Calculated properties

monoclinic TaWB$_2$ (Pm) | RPA@r2SCAN | energy of mixing ΔE$_{mix}$ (reference states: WB and TaB, both in space group Cmcm): -19.88 meV per atom